Simulation summary

Crystal	Symmetry	Functional	Mean distance between the mercury site and the 4 closest atoms [angstrom]
ordered HgSe0.4Te0.6	Cm	r²SCAN	2.783